Computed values

rev-vdW-DF2 gives Te4O6ClF3 (P1) (remark: doubtful: the cell and its end members may not have kept one structure) an enthalpy of mixing ΔH_mix from the P-1 end members Te2O3F2 and Te2O3Cl2 of 16.34 meV/atom.